Calculations on TeAsCl (P63mc) (-2.4% uniaxial strain along [1-100]) with r2SCAN+rVV10 yield a theoretical band gap E_g of 1.41 eV.
With SevenNet-l3i5 (machine-learned potential), we obtain for Pd3Ag3Sn2 (P-6m2, No. 187) a formation energy from the elements of -0.26 eV atom⁻¹.